Calculated properties

[r2SCAN+rVV10] NaLiTcBr6 in P-31c: Tc–Br nearest-neighbor distance = 2.52 Å, Li–Br nearest-neighbor distance = 2.67 Å, Na–Br nearest-neighbor distance = 2.92 Å
[r²SCAN] Ce2UOs3 in R-3m, 189Os Mössbauer spectrum: Os isomer shift relative to a ¹⁸⁹Ir source = -1.39 mm/s